DFT results

| compound | space group | theory | ΔE$_{f}$ [eV atom⁻¹] |
|---|---|---|---|
| ZnPd$_{2}$Ti$_{3}$ | P4mm, tetragonal | DFT-r2SCAN | -0.46 |
| PdMg$_{3}$La$_{4}$ | P4/mmm, tetragonal | DFT-r2SCAN | -0.28 |
| U$_{3}$F$_{12}$·H$_{2}$O | Cm, monoclinic | r²SCAN+U | -3.54 |
| Ga$_{2}$RhLa | P2$_{1}$/m, monoclinic | DFT-r2SCAN | -0.81 |
| Al$_{3}$PdNb$_{12}$ | Pmmm, orthorhombic | DFT-r2SCAN | -0.22 |
| AuIBr | P-1 | r²SCAN+rVV10 | -0.08 |
| Pt$_{5}$PdY$_{4}$ | C2/m, monoclinic | DFT-r2SCAN | -1.23 |
| CaV$_{2}$HP$_{3}$O$_{12}$ | P2$_{1}$/c, monoclinic | r²SCAN+U | -2.62 |